compound & space group & functional & energy of formation [eV/atom] \\
\hline
indium orthophosphate & I-4 & HSE06 & -2.12 \\
KRbPdO2 & C2/m & HSE06 & -1.02 \\